Computed values

r²SCAN-D4//ωB97X-D3(BJ) gives the gas-phase dissociative electron attachment e⁻ + GaCp → Ga + Cp⁻ (remark: not checked against measurements) a thermochemical threshold at 0 K of 1.89 eV. r²SCAN on HSE06 geometries gives Zn on Ga's site next to Zn on Ga's site in InGaZnO4 in P2/m (Ga and Zn ordered in rows, charge +1, spin 3/2, about Cs symmetry, nucleus: Ga with 5 O at 1.84 to 2.15 Å, 3.97 Å from the atom with the most spin, mean of 2 alike) (remark: the sign means little, as η is near 1) a ⁶⁹Ga quadrupolar coupling constant CQ of -15.0 MHz. HSE06 on r²SCAN+rVV10 geometries gives aluminum–yttrium co-doped tetragonal ZrO2 (P42/nmc), on 6.25% and 6.25% of cation sites respectively, with 3.12% of O sites vacant as compensation (stress-free, Zr28Al2Y2O62 SQS supercell, one configuration) (remark: not checked against measurements) a computed band-gap energy (counting any defect levels) of 5.49 eV. HSE06 gives Cu2TlSe2 in I4/mmm, #139 (at the r2SCAN equilibrium geometry) an areal ballistic conductance for transport normal to the (001) plane of 0.156 ×10¹⁵ S/m², an areal ballistic conductance for transport normal to the (100) plane of 0.391 ×10¹⁵ S/m², an areal ballistic conductance for transport normal to the (110) plane of 0.384 ×10¹⁵ S/m², an areal ballistic conductance for transport normal to the (101) plane of 0.380 ×10¹⁵ S/m² and an areal ballistic conductance for transport normal to the (111) plane of 0.380 ×10¹⁵ S/m². r²SCAN predicts that H_i near the a-HfO2/a-InGa3Zn2O8 interface (6.3 Å from interface 1 in a-InGa3Zn2O8, bonded to 1 O for q = +1 and to 1 Ga + 1 Zn for q = -1, EF at the VBM of a-InGa3Zn2O8, relative to H2 molecules) (remark: one site in one model; not checked against measurements) has a formation energy for a defect charge of -1 of 2.85 eV. r²SCAN predicts that polar orthorhombic (Pca21) Hf0.5Zr0.5O2 with Gd on 6.25% of the cation sites and compensating vacancies on 1.56% of the O sites (stress-free, one quasi-random Hf15Zr15Gd2O63 cell) (remark: not checked against measurements) has a unit-cell edge length a of 5.284 angstrom, a unit-cell parameter b of 5.070 angstrom and a c-axis length of 5.110 angstrom. LDA on r²SCAN+rVV10 geometries gives a free-standing (110) film of 3 cation layers cut from non-polar orthorhombic (Pbcn) HfO2 (indexed on a 4.9 × 5.7 × 5.2 Å cell, bare) (remark: not checked against measurements) an E_surf (mean of both faces) of 1.61 J/m2, an E − E(bulk monoclinic P21/c) of 839.4 meV per cation, an E_rel of the parent crystal (reference: bulk monoclinic P21/c) of 184.9 meV per cation and an absolute difference in E_vac between the top and bottom surfaces of 0.00 eV. r²SCAN ΔSCF on r²SCAN+rVV10 geometries gives a C atom (in C6H18HfN3; bonded to 3 H and N; C-N 1.45 Å) of the adsorbed product of the step Hf(NMe2)4 → Hf(NMe2)3* + NMe2* on bare Ir(111) slab (surface coverage 0.98 nm⁻²) (remark: not checked against measurements; the product may have lower forms) an initial-state contribution to the C 1s core-level shift relative to C bonded to 3 H and N in gas-phase Hf(NMe2)4, with the work function of the adsorbate-free surface added of 1.82 eV. RPBE//rev-vdW-DF2 gives SiH3CH2CHCH2 adsorbed on Co/Si-terminated CoSi(100) (remark: the same calculation in rev-vdW-DF2 missed its lab check on binding energies; some starts fell apart, so it may be short-lived) a harmonic-oscillator adsorption free energy at 10 Pa, 200 °C of 0.41 eV, a harmonic-oscillator adsorption free energy at 10 Pa, 300 °C of 0.70 eV and a harmonic-oscillator adsorption free energy at 10 Pa, 400 °C of 0.99 eV. rev-vdW-DF2//r²SCAN+rVV10 predicts that the etch step *Zr + *OH + HCl(g) → *Zr-Cl + H2O(g) (HCl turning OH into H2O) on hydroxylated monoclinic ZrO2(001), with 7.5 bridging OH per nm² (1.07 nm² cell) (remark: not checked against measurements) has an initial-state adsorption energy Ead (negative for binding) of -0.36 eV, an overall reaction energy (isolated reactants to isolated products) of 0.17 eV, a ΔE_rxn (separated reactants → separated products, best site found) of 0.02 eV and a reaction energy from separated reactants to adsorbed products of -0.84 eV. r²SCAN ΔSCF gives a F–Ga defect pair (FO–GaSn) in tetragonal rutile SnO2 (charge 0, atom: F with 2 Sn at 2.14 to 2.16 Å, 1 Ga at 2.29 Å and 1 O at 2.59 Å, part of the defect) (remark: such values missed their lab check, which had only other elements) a F 1s XPS chemical shift vs. F on the O site (q = +1) of -0.82 eV, an initial-state contribution to the F 1s core-level shift relative to substitutional F on the O site in charge state +1 of -0.85 eV and a final-state contribution to the F 1s core-level shift relative to F on the O site in charge state +1 of 0.03 eV. RPBE//rev-vdW-DF2 gives the TaAl3 (1 0 3) surface in I4/mmm, #139 (outer planes as cut: Al/Ta/Al/Al at depths of 0.0/0.6/1.1/1.7 Å, axes: 3.8 × 3.8 × 8.6 Å) (remark: not checked against measurements) an E_surf (at mid-range chemical potentials) of 2.41 J/m2. ωB97M-V/SMD//B3LYP-D4 predicts that the aqueous cleavage of the Hf-O bond of Hf(OH)3-OHf(OH)3 (a cluster model of HfO2) by HF2⁻ (2 further explicit waters, etchant at 1 mol/L, a path on which the metal first binds the new group) (remark: this method missed its lab check; includes the metal's uptake of water; the metal may hold too few waters; forms with a further bridge, which can be much lower, were left out) has a Gibbs free energy of association of the separated reactants into the reactant complex at 25 °C of -37.6 kJ/mol, a relative Gibbs energy of TS1 (Hf-F formation, 25 °C, separated reactants taken as zero) of -23.4 kJ/mol, a ΔG of the first intermediate (bond unbroken, new non-aqua ligand on the metal) vs. separated reactants at 25 °C of -107.0 kJ/mol, a Gibbs free energy of the second transition state (H transfer) relative to the separated reactants at 25 °C of -88.8 kJ/mol, a G_rel of intermediate 2 after coordination of a new non-water ligand to the metal and before bond cleavage (25 °C, reference: separated reactants) of -112.1 kJ/mol and a Gibbs energy ΔG of transition state 3 (hafnium–fluorine bond formation) at 25 °C with respect to the reactants at infinite separation of -91.8 kJ/mol. r²SCAN with spin–orbit coupling gives Sr2N in R-3m, #166 (at the r2SCAN equilibrium geometry) (remark: without dispersion, so weakly bound layers or chains may lie too far apart) an areal ballistic conductance for transport normal to the (0001) plane of 0.0732 ×10¹⁵ S/m², an areal ballistic conductance for transport normal to the (10-10) plane of 0.249 ×10¹⁵ S/m², an areal ballistic conductance for transport normal to the (11-20) plane of 0.250 ×10¹⁵ S/m² and an areal ballistic conductance for transport normal to the (10-11) plane of 0.247 ×10¹⁵ S/m². r²SCAN+rVV10 predicts that SiH3(NiPr2)/TiN(100), clean surface (associative (non-dissociative) adsorption at 0.86 nm⁻²) has a surface deformation energy of 0.35 eV, a deformation energy of the adsorbate of 2.41 eV, an interaction energy of the deformed adsorbate and surface of -4.44 eV and a non-local dispersion part of the adsorption energy of -0.71 eV. HSE06 on r²SCAN geometries predicts that a Zn atom (bonded to 5 O; 3.81 Å from the defect) at interstitial H (charge -1; as a hydroxyl; nearest metals Zn at 2.4 Å, Ga at 2.5 Å, Zn at 2.5 Å, Zn at 2.5 Å and Ga at 3.0 Å) in amorphous Ga-Zn oxide (Ga:Zn = 1:2) (remark: such values missed their lab check; a learned potential made the glass; metals trap two of the electrons, and in HSE06 such forms are almost never as stable as charge +1) has a ⁶⁷Zn C_Q of 13.3 MHz. r²SCAN-D4//ωB97X-D3(BJ) predicts that the gas-phase dissociative ionization e⁻ + SiMe2(iPr) → SiMe2⁺ + iPr + 2 e⁻ (remark: not checked against measurements) has a thermochemical threshold at 0 K of 9.89 eV. transition-state theory on r²SCAN+rVV10 gives the reaction [C2H3O2]* + MoCl5 → Cl* + [C2H3O2]MoCl4* at a full inhibitor layer of acetic acid (bound by AcOH + OH* → C2H3O2* + H2O; 5.7 per nm²), less one molecule per cell, on wurtzite CoO(0001) with 5.7 bridging OH per nm² (a model of cobalt's native oxide) (1.40 nm² cell, gas at 10 Pa) (remark: not checked against measurements; from a constrained structure, not a true saddle; its electronic state is in doubt; other bonds change too; the product can fall back, so it assumes a further step that takes 1 s; with estimated vibrations) a log10 of the site-normalized net reaction rate in s⁻¹ at 250 °C, with competing channels neglected of -2.4, a log10 of the site-normalized net reaction rate in s⁻¹ at 400 °C, with competing channels neglected of -4.6 and a log10 of the site-normalized net reaction rate in s⁻¹ at 550 °C, with competing channels neglected of -6.2. binary-encounter-Bethe (BEB) theory on Hartree-Fock orbitals with an ωB97M-V threshold gives gaseous Nb(NtBu)Cl2 (name: (tert-butylimido)dichloroniobium) (remark: not checked against measurements; Hartree-Fock's electronic state may differ from DFT's) a 10 eV total electron ionisation (EI) cross-section of 0.200 Å², a 12 eV total electron ionisation (EI) cross-section of 0.583 Å², a 15 eV total electron ionisation (EI) cross-section of 2.57 Å², a 20 eV total electron ionisation (EI) cross-section of 7.72 Å², a 30 eV total electron ionisation (EI) cross-section of 14.9 Å² and a 50 eV total electron ionisation (EI) cross-section of 20.9 Å². PBE0-D3(BJ) predicts that gaseous YCp3(thf) (thf: tetrahydrofuran) has a r_min(Y–C), centre to ligand of 2.678 angstrom, an upper end of the range of central Y to ligand C distances of 2.757 angstrom, an Y-O bond length (central atom to ligand) of 2.497 angstrom, an IAO partial charge of the central Y atom of 1.21 e and a Q_Bader of the central Y of 1.98 e. r²SCAN+rVV10 predicts that HfCl4 adsorbed on a full inhibitor layer of acetic acid (bound by AcOH + OH* → C2H3O2* + H2O; 4.1 per nm²), less one molecule per cell, on amorphous TiO2 film surface with an areal OH density of 4.1/nm² (cell footprint 1.46 nm²) (remark: not checked against measurements; one patch of a glass that a learned potential made) has an adsorption energy of the intact molecule, negative when bound of -1.19 eV. HSE06 on r²SCAN geometries predicts that an H atom (neighbours In at 1.77 Å (which has 4 O), Ga at 2.02 Å (4 O); nearest O at 2.36 and 2.60 Å) at an O vacancy holding two H (charge +1; as two H on metals; the missing O was bonded to 1 In and 3 Zn; nearest metals Zn at 2.0 Å, Zn at 2.1 Å, In at 2.2 Å, Zn at 2.8 Å and Zn at 3.3 Å) in a-In–Ga–Zn–O with cation ratio In:Ga:Zn = 3:1:1 (remark: a learned potential made the glass; the structure isn't a minimum in HSE06; this form is never the stable one in HSE06) has an A_iso(¹H) of 182 MHz, a smallest-magnitude eigenvalue of the ¹H hyperfine matrix of 179 MHz, an A_mid(¹H) (hyperfine principal value of intermediate magnitude) of 181 MHz and a principal value of A(¹H) with the largest magnitude of 185 MHz. PBEsol ΔSCF on r²SCAN+rVV10 geometries predicts that an O atom (in ClMoO2; bonded to Mo) of the adsorbed product of the step O-H* + MoO2Cl2 → O-MoO2Cl* + HCl on hydroxyl-covered wurtzite-type ZnO(0001) bearing 5.6 bridge-bonded OH groups per square nanometer (surface coverage 0.92 nm⁻²) (remark: not checked against measurements; the slab has an unscreened polarization field; the product may have lower forms; less sure, as electrons probably drifted into a level that the hole pulls down) has an EB(O 1s) − EB(O 1s, O bonded to Mo in MoO2Cl2 gas) of -4.38 eV. HSE06 ΔSCF on r²SCAN+rVV10 geometries gives a surface Si atom (bonded to H and Si, and to 2 O of the adsorbate; 0.4 Å above the adsorbate-free surface's top heavy atom) beside reacted O3 (split into O (on Si) and O2 (on Ge and Si)) on (2×1)-reconstructed Si0.5Ge0.5(100) with each dimer atom capped by a single H (surface coverage 0.82 nm⁻²) (remark: one random arrangement of the alloy; other products may be lower) a binding energy Eb of the silicon 2p3/2 level with respect to the vacuum level of the surface without adsorbates (calibrated to one measured line) of 105.78 eV and a Si 2p3/2 BE shift from the substrate signal of 1.78 eV.